Li2Si [R-3m, No. 166], [0001] axis strained uniaxially by -3% | MACE-MPA-0 (machine-learned potential) | E_strain 5.184 meV per atom | applied uniaxial stress (σ > 0 for tension) -3.297 GPa